First-principles data

[r2SCAN with semicore states] amorphous form of InGaZnO4, O atom (bonded to 3 In and 1 Zn at 1.94 to 2.27 Å), pristine, quenched model 3 (remark: such values missed their lab check; a learned potential made the glass; the sign means little, as η is near 1): ¹⁷O quadrupolar coupling constant C_Q = 1.79 MHz